Calculated properties

| formula | space group | system | theory | remark | result |
|---|---|---|---|---|---|
| MgTiCu₄In₂ | #123 | - | PBEsol | without LO-TO splitting | highest-frequency Γ mode without LO–TO splitting 254 cm⁻¹ |
| LaNiO₂ | #123 | - | HSE06 | doubtful; without LO-TO splitting | highest-frequency Γ mode without LO–TO splitting 555 cm⁻¹ |
| LaIn₂Ge₂ | #164 | - | r2SCAN | - | phonon-limited basal-plane resistivity at room temperature 46.75 μΩ cm; 300 K lattice-scattering resistivity along c 308.3 μΩ cm; electron-phonon coupling parameter 0.646; electron mean free path (EMFP) at room temperature 3.888 nm |
| InGaPSb | #160 | lattice fixed to that of InGaAsSb | LDA | - | DOS near E_F (about ±0.2 eV) 0.145 states/eV per atom |